DFT results

Crystal	Symmetry	Method	300 K mean free path of conduction electrons [nm]
tetragonal SmNi₂P₂	I4/mmm, #139	phonons alone in r²SCAN, at 300 K	9.6